r2SCAN+SOC run on LaV4Fe8 in I4/mmm finished: spin-only magnetisation = 0.70 T
r²SCAN run on monoclinic PdAg4Au in C2/m, monoclinic finished: real permittivity ε′ at 633 nm = -9.3, ε″(633 nm) = 9.2
r2SCAN+rVV10 run on orthorhombic Y2Te in Pnma, orthorhombic finished: main component V_zz of the EFG tensor at Te = -6.74 ×10²¹ V/m², (V_xx − V_yy)/V_zz at the Te site = 0.21
r2SCAN+rVV10 run on orthorhombic C15HClF10N2O2 in Cmc21, orthorhombic finished: shortest C–H bond length = 1.09 angstrom, shortest C–O bond length = 1.21 angstrom, shortest C–F bond length = 1.33 angstrom, shortest C–N bond length = 1.37 angstrom, first-neighbor distance r(C–C) = 1.38 angstrom, shortest C–Cl bond length = 1.81 angstrom